DFT (r2SCAN) predicts that Al2MnCr2Mo in #99 has an average volume of molybdenum atoms by Bader partitioning of 19.2 Å^3, an average volume of chromium atoms by Bader partitioning of 14.3 Å^3, an average volume of manganese atoms by Bader partitioning of 13.7 Å^3 and an average volume of aluminum atoms by Bader partitioning of 11.1 Å^3.